{"compound": "rhombohedral Ba₂OS", "space_group": "R3̄m", "system": "biaxially strained by +2% in the (0001) plane", "method": "DFT (LDA)", "energy relative to the unstrained cell [meV/atom]": 5.804, "mean in-plane stress, positive in tension [GPa]": 1.903}
{"compound": "trigonal CdZn₂Te₃", "space_group": "P3m1", "system": "+2% [11̄00] uniaxial strain, lateral dimensions fixed", "method": "PET-MAD-S 1.6 (machine-learned potential)", "energy relative to the unstrained cell [meV/atom]": 2.723, "uniaxial stress, positive in tension [GPa]": 1.388}